DFT results

Crystal & Symmetry & Method & Rigidity modulus [GPa] & Young's modulus (Y) [GPa] \\
\hline
Lu$_{2}$NiPt & Amm2 & DFT (r2SCAN) & 33 & 90 \\